{"compound": "CaTeF6", "space_group": "C2/m", "method": "DFT-PBEsol", "strong-absorption onset (α = 10 μm⁻¹) [eV]": 4.555, "optical reflectance for 589 nm light [%]": 5.783, "refractive index at 589 nm": 1.633, "extinction coefficient k at 589 nm": 0.000, "refractive index at 193 nm": 1.454, "extinction coefficient k at 193 nm": 0.000}
{"compound": "NiCo2CuSn4", "space_group": "C2/m", "system": "on the lattice of NiAu2CuSn4", "method": "DFT-PBEsol", "density of states N(E) averaged over approximately EF ± 0.2 eV [states/eV per atom]": 0.765}
{"compound": "C2H18CdN2O12S2", "space_group": "P-1", "system": "at 1 GPa", "method": "B3LYP+SOC", "theoretical lowest direct band-gap energy E_dir [eV]": 6.953}
{"compound": "SrNiPdSi", "space_group": "P-6m2", "method": "DFT-PBEsol", "atomic volume [Å³/atom]": 19.4}
{"compound": "Zr5AlC2", "space_group": "P-6m2", "method": "PET-OMat-S (machine-learned potential)", "VRH shear modulus G [GPa]": 61.08, "isotropic Young's modulus in the Voigt–Reuss–Hill (VRH) scheme [GPa]": 155.1, "C11 [GPa]": 223.0, "C12 [GPa]": 76.18, "C13 [GPa]": 57.31, "C33 [GPa]": 188.2}
{"compound": "WMo2TaO8", "space_group": "P2/m", "system": "+3.38% shear strain between [100] and [001]", "method": "DFT-PBEsol", "density of states N(E) averaged over approximately EF ± 0.4 eV [states/eV per atom]": 0.415, "total energy per atom referenced to zero strain [meV atom⁻¹]": 12.49, "tangential stress [GPa]": 10.74}
{"compound": "PbHgSi2P4", "space_group": "I-4", "method": "PET-OMat-S (machine-learned potential)", "remark": "doubtful: it relaxed to a cell whose proportions differ from the given one's by over 8%; without LO-TO splitting", "highest phonon wavenumber at q = 0 (without LO–TO splitting) [cm^-1]": 454}
{"compound": "double perovskite Ca3WO6", "system": "+1% biaxial strain in the (100) plane", "method": "DFT-PBEsol", "remark": "doubtful", "hole effective mass (harmonic mean over directions) [m_e]": 4.090}
{"compound": "WMoO6", "system": "two-dimensional (2D) nanosheet, +1% biaxial strain in its plane", "method": "SCAN", "remark": "doubtful", "CBM depth below vacuum [eV]": 7.43}
{"compound": "Sr2BiSbO4BrCl", "space_group": "Pm", "system": "at 8 GPa", "method": "HSE12s", "theoretical E_gap [eV]": 4.34}
{"compound": "CuSn2", "space_group": "Fm-3m", "method": "rSCAN", "theoretical E_gap [eV]": 0.00}
{"compound": "Pd5Pt", "space_group": "P-62m", "method": "DFT-PBEsol", "density of states N(E) averaged over approximately EF ± 0.2 eV [states/eV per atom]": 2.218, "VRH shear modulus G [GPa]": 49.18, "isotropic Young's modulus in the Voigt–Reuss–Hill (VRH) scheme [GPa]": 137.1, "C11 [GPa]": 303.3, "C12 [GPa]": 196.5, "C13 [GPa]": 157.4}
{"compound": "NbSn2S6", "space_group": "C2/m", "system": "on the lattice of VSn2S6", "method": "MS-PBEl", "density of states N(E) averaged over approximately EF ± 0.2 eV [states/eV per atom]": 0.207}
{"compound": "CuGa4MnSe8", "space_group": "R3m", "method": "SevenNet-0 (machine-learned potential)", "atomic volume [Å³/atom]": 22.0}
{"compound": "Nb2MoNi", "space_group": "Fm-3m", "system": "on the lattice of Nb2MoRu", "method": "DFT (r2SCAN)", "remark": "doubtful: the cells may be in different spin or electronic states, so their differences needn't come from the stated change", "density of states N(E) averaged over approximately EF ± 0.2 eV [states/eV per atom]": 1.087, "average electron speed at the Fermi level [10⁵ m/s]": 3.038, "VRH shear modulus G [GPa]": 58.99, "isotropic Young's modulus in the Voigt–Reuss–Hill (VRH) scheme [GPa]": 158.3, "C11 [GPa]": 235.4, "C12 [GPa]": 133.1}
{"compound": "SnSi4O9", "space_group": "C2", "system": "at 6 GPa", "method": "evGW0@r²SCAN", "theoretical E_gap [eV]": 5.44}
{"compound": "Pd6Se", "space_group": "R-3m", "method": "mBEEF", "density of states N(E) averaged over approximately EF ± 0.2 eV [states/eV per atom]": 0.731}
{"compound": "In8O8Te3S", "space_group": "P4/mmm", "method": "DFT (r2SCAN)", "density of states N(E) averaged over approximately EF ± 0.4 eV [states/eV per atom]": 0.191}
{"compound": "MgNiSn2O6", "space_group": "R3", "method": "SevenNet-l3i5 (machine-learned potential)", "bulk modulus B0 [GPa]": 146}
{"compound": "InTaP2O8", "space_group": "C2/m", "method": "DFT-PBEsol", "ΔHf [eV/atom]": -2.32}
{"compound": "NiAu2", "space_group": "C2/m", "system": "at 16 GPa", "method": "DFT-PBEsol", "unit-cell parameter a [Å]": 9.173, "unit cell dimension b [Å]": 2.771, "lattice parameter c [Å]": 7.065, "ρ [g/cc]": 18.19, "mean NN distance [Å]": 2.501, "shortest bond length from Ni to its first coordination sphere [Å]": 2.381}
{"compound": "BaCaAsH", "space_group": "P6_3mc", "method": "evGW0@PBEsol", "theoretical lowest direct band-gap energy E_dir [eV]": 2.735}
{"compound": "ReWS4", "space_group": "R3m", "method": "OFR2", "theoretical E_gap [eV]": 0.00}
{"compound": "C12H12S4", "space_group": "P2_1/c", "system": "at 2 GPa", "method": "DFT (LDA)", "hole effective mass (harmonic mean over directions) [m_e]": 0.597}